DFT results

At the r2SCAN level, Cu diffusion in fcc Rh along the Σ3 (111) symmetric tilt grain boundary with tilt axis [1-10] (remark: this method missed its lab check) shows a migration barrier of the pair of substitutional Cu and a vacancy on Rh sites (along [1-10]) of 1.51 eV and a migration barrier of the pair of substitutional Cu and a vacancy on Rh sites (along [11-2]) of 1.51 eV.